Simulation summary

Task: estimate the ωB97M-V//ωB97X-D3(BJ) result for gaseous Ni(CH3C(O)CHC(CH2)O)(acac) (acac: acetylacetonate) (remark: a ground state's spin is unsure).
Answer: energy of the doublet relative to the quartet 5.4 kJ/mol

Task: estimate the ωB97M-V//ωB97X-D3(BJ) result for gaseous IrF5I (remark: the doublet is spin-contaminated, so the true gap may be twice this; strong spin-orbit coupling is left out).
Answer: energy of the doublet relative to the quartet 4.7 kJ/mol

Q: What does ωB97M(2)//PBE0-D3(BJ) give for gaseous Co(Me-amd)2 (Me-amd: N,N'-dimethylacetamidinate) (remark: a ground state's spin is unsure)?
A: The energy of the doublet relative to the quartet is -19.6 kJ/mol.

Q: What does PW6B95-D3(BJ)//ωB97X-D3(BJ) give for gaseous CoO(CO)3 (remark: the doublet is spin-contaminated, so the true gap may be twice this)?
A: The energy of the doublet relative to the quartet is 9.1 kJ/mol.

Q: What does PBE0-D3(BJ) give for gaseous Co(guan)2 (guan: N,N'-diisopropyl-2-dimethylamidoguanidinato) (remark: a ground state's spin is unsure)?
A: The energy of the doublet relative to the quartet is 36.7 kJ/mol.

Task: estimate the ωB97M-V//ωB97X-D3(BJ) result for gaseous Co(HCOO)Cp.
Answer: energy of the doublet relative to the quartet 36.8 kJ/mol

Q: What does PBE0-D3(BJ)//ωB97X-D3(BJ) give for gaseous Ir(HCOO)F5 (remark: the doublet is spin-contaminated, so the true gap may be twice this; strong spin-orbit coupling is left out)?
A: The energy of the doublet relative to the quartet is 12.0 kJ/mol.

Task: estimate the ωB97M(2)//PBE0-D3(BJ) result for gaseous Co(acac)2 (acac: acetylacetonate).
Answer: energy of the doublet relative to the quartet 10.4 kJ/mol

Task: estimate the PBE0-D3(BJ)//ωB97X-D3(BJ) result for gaseous ReCl4 (remark: strong spin-orbit coupling is left out).
Answer: energy of the doublet relative to the quartet 22.9 kJ/mol

Task: estimate the ωB97M-V//ωB97X-D3(BJ) result for gaseous Co(SiH2Cl)Cl.
Answer: energy of the doublet relative to the quartet 21.1 kJ/mol

Q: What does PW6B95-D3(BJ)//ωB97X-D3(BJ) give for gaseous Co(OSi(OH)3)Cp?
A: The energy of the doublet relative to the quartet is 22.7 kJ/mol.

Q: What does PBE0-D3(BJ)//ωB97X-D3(BJ) give for gaseous Co(SiH2Cl)(tmeda)Cl (tmeda: tetramethylethylenediamine)?
A: The energy of the doublet relative to the quartet is 46.0 kJ/mol.